Cd12V (#204)
functional: TM
magnetic moment per atom: 0.22 μ_B/atom

CdCu2GeTe4 (#121)
functional: HSE06
remark: doubtful: it includes the strain energy of another functional's geometry
ΔHf: -0.30 eV atom⁻¹

η-Sn4Au (#68), shear strain of +4.5% between the [010] and [001] directions
functional: PBEsol
near-Fermi-level density of states (DOS, window half-width ≈ 0.2 eV): 0.451 states/eV per atom
σ_shear: 0.234 GPa

NbBi2CaO6 (#146)
functional: r2SCAN
V/N: 14.4 Å3/atom

YLiCs2I6 (#225)
functional: HSE12s
calculated minimum direct energy gap: 4.066 eV

HfTiPt3Ni3 (Fmmm), at 3 GPa
functional: r2SCAN
distance from Ni to its farthest first-shell neighbor: 2.751 Å
relative volume change: -1.260 %

PtNi3Ti3P4 (#8)
functional: r2SCAN
ρ_calc: 6.388 g cm⁻³
mean nearest-neighbour (NN) spacing: 2.343 Å
unit-cell parameter a: 7.782 Å
b: 7.821 Å
lattice parameter c: 6.663 Å
angle between the a and c axes of the conventional cell: 125.0 deg

Ga5Cr2Ti (#139)
functional: PET-OMat-S (machine-learned potential)
remark: not the ground state
V/N: 15.2 Å3/atom

CaPb2B6O12 (#148)
functional: r²SCAN+rVV10
hole effective mass mh* harmonically averaged over directions: 1.480 m₀

Ca3Sr3SeTeS4 (#5)
functional: BEEF-vdW
V/N: 28.2 Å3/atom

AuCaAs (#187)
functional: LDA (VWN)
near-Fermi-level density of states (DOS, window half-width ≈ 0.2 eV): 0.292 states/eV per atom
Fermi-surface average of vF: 4.389 10⁵ m/s

AlB2-type MnB2 (#191), shear strain of +3.38% between the [1-100] and [0001] directions
functional: r2SCAN
magnetic moment per atom: 0.00 μ_B/atom
observed: unstrained MnB2 (AlB2 type, P6/mmm): saturation moment per atom 0.0833 μB (bulk magnetic measurements)

C2H6Zn (#14), under an applied pressure of 2 GPa
functional: TASK
remark: doubtful
hole effective mass mh* harmonically averaged over directions: 2.070 m₀

ZnHg2MgTe4 (#115), ε_[001] = +1%, uniaxial
functional: r2SCAN
electron band mass: 0.07 m₀

HfTi5 (#38)
functional: r2SCAN
ρ_calc: 6.364 g cm⁻³
mean nearest-neighbour (NN) spacing: 2.904 Å
unit-cell parameter a: 4.701 Å
b: 2.992 Å
lattice parameter c: 15.50 Å
mean bond length between the Hf site and its 12 nearest neighbours: 2.977 Å

KS (#189)
functional: r2SCAN
calculated minimum direct energy gap: 2.170 eV

TlOsBr6 (#166), ε_[11-20] = -1.5%, uniaxial
functional: HSE06
calculated VBM–CBM gap: 1.42 eV

Co4RuIrSc2C2 (#139)
functional: PBEsol
near-Fermi-level density of states (DOS, window half-width ≈ 0.2 eV): 0.546 states/eV per atom
electron spin polarization in an energy window around EF: -40.67 %
highest spin moment of any atom: 0.269 Bohr magnetons

GaInS2 (#156)
functional: MACE-MPA-0+D3(BJ) (machine-learned potential)
Hill-averaged shear modulus GH: 19.42 GPa
polycrystalline Young's modulus (Hill): 47.81 GPa
elastic constant C11: 80.33 GPa
elastic constant C12: 26.76 GPa
elastic constant C13: 0.88 GPa
elastic constant C33: 58.70 GPa

Mg2SnSiN4 (I-4), -4.5% biaxial strain in the (001) plane, other dimensions held
functional: r2SCAN
softest optical mode frequency at q = 0 (negative if unstable): 226.5 cm^-1
mean electronic dielectric constant ε∞: 4.637
directionally averaged long-wavelength refractive index: 2.154
optical birefringence (extraordinary minus ordinary): 0.077

Pt2NbSe3Te3 (#8), under an applied pressure of 4 GPa
functional: GAM
remark: doubtful: the average over energy may be far from the value at the Fermi level itself, and can even change the other way
near-Fermi-level density of states (DOS, window half-width ≈ 0.2 eV): 0.526 states/eV per atom

C4H2N10O7 (#7), under an applied pressure of 1.5 GPa
functional: r²SCAN+D3(BJ)
remark: doubtful
electron band mass: 5.59 m₀

SnS2, sheet, -2.4% biaxial strain in its plane
functional: HSE06@PBE
IP: 7.16 eV

MoFePb2O6 (#123)
functional: PBEsol
ΔHf: -1.45 eV atom⁻¹

Cr2CdC (R3m), on the lattice of Cr2AlC
functional: rMS-RPBEl
near-Fermi-level density of states (DOS, window half-width ≈ 0.2 eV): 0.922 states/eV per atom
Fermi-surface average of vF: 2.338 10⁵ m/s

Ag2SrGeS4 (#31), +3% (100) biaxial strain, out-of-plane dimension fixed
functional: HSE06
calculated VBM–CBM gap: 2.39 eV
observed: unstrained Ag2SrGeS4 (tetragonal): band gap 1.73 eV

Au2N4TeSe (#1)
functional: r²SCAN+D3(BJ)
V/N: 24.0 Å3/atom

GaCa2BaO4F (#140), -3% (001) biaxial strain
functional: PBEsol
strain energy per atom: 18.16 meV atom⁻¹
average of the two in-plane principal stresses (tension taken as positive): -7.270 GPa

Cu3Ni4Co (#10), +2% (001) biaxial strain
functional: HISS
remark: doubtful: the cells may be in different spin or electronic states, so their differences needn't come from the stated change
V/N: 12.3 Å3/atom

Co2CrGaO6 (R3), -1.6% biaxial strain in the (0001) plane
functional: PBEsol+SOC
magnetic moment per atom: 0.30 μ_B/atom

NpOSe (#129), ε_[100] = +2.4%, uniaxial
functional: TASK
magnetic moment per atom: 1.00 μ_B/atom

NiPd2Sb4 (#166)
functional: rMS-RPBEl
near-Fermi-level density of states (DOS, window half-width ≈ 0.2 eV): 0.527 states/eV per atom